Computed values

SrCo2AsN (Cmcm) | r2SCAN meta-GGA (remark: metallic, and in good metals electrons carry most of the heat) | bulk over shear modulus 1.47 | longitudinal sound speed 5.23 km/s | transverse sound speed 3.13 km/s | mean sound speed 3.46 km/s | Debye temperature 420 K | minimum lattice thermal conductivity 1.1 W/(m K)
rhombohedral CrFe11Si4 (R-3m) | r2SCAN meta-GGA (remark: metallic, and in good metals electrons carry most of the heat) | bulk over shear modulus 2.53 | longitudinal sound speed 6.26 km/s | transverse sound speed 3.19 km/s | mean sound speed 3.57 km/s | Debye temperature 476 K | minimum lattice thermal conductivity 1.4 W/(m K)
triclinic Ca5Mo2N7 (P-1) | r2SCAN meta-GGA | bulk over shear modulus 2.02 | longitudinal sound speed 6.15 km/s | transverse sound speed 3.35 km/s | mean sound speed 3.74 km/s | Debye temperature 445 K | minimum lattice thermal conductivity 1.1 W/(m K)
cubic Ba2YTaS6 (Fm-3m) | r²SCAN+rVV10 | bulk over shear modulus 2.06 | longitudinal sound speed 5.07 km/s | transverse sound speed 2.75 km/s | mean sound speed 3.07 km/s | Debye temperature 311 K | minimum lattice thermal conductivity 0.68 W/(m K)
L12 TiCo3 (Pm-3m) | r2SCAN meta-GGA (remark: metallic, and in good metals electrons carry most of the heat) | bulk over shear modulus 3.17 | longitudinal sound speed 5.94 km/s | transverse sound speed 2.80 km/s | mean sound speed 3.15 km/s | Debye temperature 415 K | minimum lattice thermal conductivity 1.3 W/(m K)
cubic Y4Rh7Sb6 (Im-3m) | r2SCAN meta-GGA (remark: metallic, and in good metals electrons carry most of the heat) | bulk over shear modulus 2.19 | longitudinal sound speed 4.84 km/s | transverse sound speed 2.58 km/s | mean sound speed 2.88 km/s | Debye temperature 318 K | minimum lattice thermal conductivity 0.76 W/(m K)
monoclinic Li2Ta3N5 (C2/m) | r2SCAN meta-GGA (remark: metallic, and in good metals electrons carry most of the heat) | bulk over shear modulus 1.44 | longitudinal sound speed 6.77 km/s | transverse sound speed 4.06 km/s | mean sound speed 4.50 km/s | Debye temperature 623 K | minimum lattice thermal conductivity 1.8 W/(m K)
tetragonal EuNi2As2 (I4/mmm) | r2SCAN meta-GGA (remark: metallic, and in good metals electrons carry most of the heat) | bulk over shear modulus 1.80 | longitudinal sound speed 4.28 km/s | transverse sound speed 2.42 km/s | mean sound speed 2.69 km/s | Debye temperature 313 K | minimum lattice thermal conductivity 0.77 W/(m K)